Calculated properties

Within LAK on r2SCAN geometries, an In atom (bonded to 5 O; to 6 O without the defect; 2.52 Å from the defect) at an O vacancy holding one H (charge +1; as H on metal; the missing O was bonded to 1 In, 1 Ga and 1 Zn; nearest metals Ga at 2.0 Å, Zn at 2.0 Å, In at 2.5 Å, Zn at 3.2 Å and In at 3.4 Å) in amorphous InGaZnO4 (remark: such values missed their lab check, which had only other elements; a learned potential made the glass) is found to have a quadrupole coupling C_Q of ¹¹⁵In of -153 MHz.